Calculated properties

(0001) cleavage through a layer of substitutional P on Ru sites in Ru in P6_3/mmc (phosphorus sheet concentration 3.95/nm², equivalent to 1 in every 4 primitive planar cells, neutral supercell, split at an interlayer distance of 2.13 Å) was studied in PBEsol on rescaled r2SCAN geometries (remark: the same calculation in r2SCAN missed its lab check), where its change in relaxed ideal work of fracture per P atom (energy at the new surface minus that in the bulk, negative if embrittling) equals -1.71 eV and its relative change in relaxed work of separation with respect to the pure crystal equals -17.9 %.

(10-10) cleavage through a layer of substitutional P on N sites in AlN in P6_3mc (wurtzite, 1.62 P atoms/nm² (1 per 4 primitive surface cells), charge-neutral supercell, cleaved across an interlayer spacing of 1.79 Å, both faces terminated by Al and N) was studied in r2SCAN meta-GGA (remark: not checked against measurements; may depend on the slab's thickness), where its change in relaxed ideal work of fracture per P atom (energy at the new surface minus that in the bulk, negative if embrittling) equals -2.97 eV, its relative change in relaxed work of separation with respect to the pure crystal equals -15.9 % and its relaxed work of separation W_sep (both surfaces combined) equals 4.07 J m⁻².

(111) cleavage through a layer of substitutional P on Al sites in Al in Fm-3m (phosphorus sheet concentration 3.63/nm², equivalent to 1 in every 4 primitive planar cells, neutral supercell, split at an interlayer distance of 2.30 Å) was studied in PBEsol on rescaled r2SCAN geometries (remark: the same calculation in r2SCAN missed its lab check), where its change in relaxed ideal work of fracture per P atom (energy at the new surface minus that in the bulk, negative if embrittling) equals -0.60 eV and its relative change in relaxed work of separation with respect to the pure crystal equals -17.5 %.